Calculations on interstitial Sn in amorphous Si$_3$N$_4$ (defect charge +2, energetically preferred site of each cell, arithmetic mean over cells) with DFT-r2SCAN (remark: this method missed its lab check; a learned potential made the glass; the guest binds to a flaw of the glass in some cells) yield a distance from Sn to its nearest atom of 2.18 Å.

With DFT-r2SCAN, we obtain for Sn on Ga's site at the threading screw (c-type) dislocation in GaN (P63mc) (Burgers vector [0001], line along [0001], lowest core structure found, one defect per 10.4 Å of line) a distance from Sn to its nearest atom (at the core, charge +1) of 2.08 Å, a Löwdin charge of Sn (at the core, charge +1) of 1.34 e, a distance of its best site from the core's centre (charge +1) of 2.3 Å and an excess Voronoi volume of its best site in the clean core (charge +1) of 4.3 %.